DFT results

Q: What does optB88-vdW//r²SCAN+rVV10 give for the reaction O-H* + HfCp(NMe2)3 → O-Hf(NMe2)3* + CpH (HfCp(NMe2)3 = (cyclopentadienyl)tris(dimethylamido)hafnium) on methylated amorphous SiO2 (a model of SiOCH), with 2.8 Si-CH3 and 1.4 OH per nm² (1.45 nm² cell) (remark: r2SCAN+rVV10 missed its lab check on barriers; one patch of a glass that a learned potential made; the slab may have a lower form)?
A: The transition-state energy relative to the adsorbed state is 1.03 eV and the ΔE_TS (vs. separated reactants) is -0.16 eV.

Task: estimate the HSE06-D3(BJ)//r²SCAN+rVV10 result for the reaction SiH3CH3(g) → SiH3* + CH3* (dissociative adsorption) at the two atoms of one dimer (bare Si and bare Si) on Cl-terminated Si(001)-2×1 (except at the reaction site) (2.36 nm² cell) (remark: r2SCAN+rVV10 missed its lab check on barriers; a higher saddle may lie on the way).
Answer: barrier height ΔE‡ referenced to the adsorbed reactant state 1.22 eV, transition state energy E_TS referenced to the non-interacting reactants 0.37 eV and ΔE‡_rev 3.03 eV